DFT results

Formula & System & Method & Remark & Segregation energy from the film's middle (negative if favorable) [eV per Ca] \\
\hline
unsupported 6-cation-layer (001) slab cleaved from ferroelectric o-Hf$_{0.5}$Zr$_{0.5}$O$_2$ (Pca21) & polar axis c, Hf and Zr in alternating planes, 1×2 cell, with 2 OH⁻ on the positive face and 2 H⁺ on the negative face, doped with 1 Ca for Hf and 1 O vacancy per 53 Å² cell, dopants in the outermost cation layer at the positive face & r2SCAN on r2SCAN+rVV10 geometries & the same calculation in r2SCAN+rVV10 missed its lab check; includes a lasting rearrangement of the host; includes a rearrangement of a face with the dopants in the middle & -0.562 \\